Relaxed structures from a DFT study of the recoil ejection of As from the surface of GaAs(100)-(2×2), ending in As-S pairs

They can include metastable forms, forms that only their symmetry keeps from distorting, and reference structures, such as a clean host or a free molecule. Many lattices were held, and may come from another functional. Learned potentials proposed many of the starting structures, and made any amorphous part.

A slab (36 As, 32 Ga, 4 H and 4 S atoms), relaxed in r2SCAN with the first 36 atoms held:
76
Lattice="11.2952 0 0 0 11.2952 0 0 0 26.6" pbc="T T F"
H 3.928 4 2
H 10.191 4.471 2
H 9.575 9.648 2
H 4.544 10.119 2
As 6.583 0.917 3.046
As 1.889 1.906 3.046
As 0.935 6.565 3.046
As 7.536 7.554 3.046
As 3.643 3.648 3.442
As 10.476 4.823 3.442
As 9.291 9.296 3.442
As 4.828 10.471 3.442
Ga 2.82 0.202 4.57
Ga 5.652 2.622 4.57
Ga 0.201 2.829 4.589
Ga 2.623 5.642 4.589
Ga 8.467 5.849 4.57
Ga 0.004 8.27 4.57
Ga 5.848 8.477 4.589
Ga 8.271 11.29 4.589
As 9.883 1.412 5.9
As 7.059 4.236 5.859
As 4.236 7.059 5.9
As 1.412 9.883 5.859
As 4.236 1.412 6.121
As 9.883 7.059 6.121
As 1.412 4.236 6.159
As 7.059 9.883 6.159
Ga 0 0 7.432
Ga 5.648 0 7.432
Ga 2.824 2.824 7.432
Ga 8.471 2.824 7.432
Ga 0 5.648 7.432
Ga 5.648 5.648 7.432
Ga 2.824 8.471 7.432
Ga 8.471 8.471 7.432
As 1.454 1.362 8.845
As 7.017 1.462 8.845
As 4.296 4.182 8.845
As 9.823 4.29 8.846
As 7.102 7.01 8.845
As 1.37 7.11 8.845
As 9.943 9.829 8.846
As 4.176 9.937 8.846
Ga 8.491 0.001 10.098
Ga 11.276 2.823 10.098
Ga 2.843 5.649 10.098
Ga 5.629 8.471 10.098
Ga 5.659 2.832 10.42
Ga 8.46 5.639 10.42
Ga 0.011 8.48 10.42
Ga 2.812 11.287 10.42
As 9.883 1.412 11.44
As 1.412 4.236 11.408
As 4.236 7.06 11.44
As 7.06 9.883 11.408
As 4.236 1.412 11.907
As 7.059 4.236 11.936
As 9.883 7.059 11.907
As 1.412 9.883 11.936
Ga 11.186 0.228 13.082
Ga 8.58 2.596 13.082
Ga 2.599 2.938 13.062
Ga 0.225 5.533 13.062
Ga 5.539 5.876 13.082
Ga 2.932 8.243 13.082
Ga 8.247 8.585 13.062
Ga 5.872 11.181 13.062
S 10.434 3.693 14.235
S 3.685 4.778 14.235
S 4.786 9.341 14.235
S 9.333 10.426 14.236
As 7.678 0.777 14.586
As 0.794 2.047 14.587
As 2.03 6.425 14.586
As 6.442 7.694 14.586
